Computed values

crystal & case & theory & remark & result \\
\hline
SiO2 on 4H-SiC(11-20) & O vacancy (charge 0; 3.9 Å into the amorphous SiO2 from the interface; nearest its centre are Si at 1.3 Å, Si at 1.4 Å and O at 2.2 Å) in a stack & PBEsol on HSE06 geometries & atoms' shifts narrowly missed their lab check; one small model of the interface & initial-state Si 2p binding-energy shift caused by the defect (one atom 4.0 Å from the defect's centre) -0.05 eV; initial-state O 1s binding-energy shift caused by the defect (one atom 4.0 Å from the defect's centre) -0.02 eV; initial-state O 1s binding-energy shift caused by the defect (one atom 4.1 Å from the defect's centre) 0.06 eV; initial-state O 1s binding-energy shift caused by the defect (one atom 4.2 Å from the defect's centre) -0.03 eV \\
model structure 2 for the SiO₂-on-Si(111) system & O dangling bond (backed by one Si) (charge 0; spin moment 1 μB; 0.7 Å into the amorphous SiO2 from the interface; nearest its centre are O at 0.0 Å, Si at 1.6 Å and O at 3.1 Å) in a stack & PBEsol on HSE06 geometries & atoms' shifts narrowly missed their lab check; one small model of the interface; not converged with the cell's size & initial-state Si 2p binding-energy shift caused by the defect (one atom 3.8 Å from the defect's centre) 0.03 eV; initial-state O 1s binding-energy shift caused by the defect (one atom 3.9 Å from the defect's centre) -0.05 eV \\